Q: What does revPBE+D3(BJ) give for Al1 F6 K1 Rb2 in Fm3̄m?
A: The calculated E_g (direct) is 6.732 eV.